With r²SCAN+rVV10, we obtain for ordered Sr₀.₂₅Ca₀.₇₅O [Pm3̄m] a bulk elastic modulus of 113 GPa.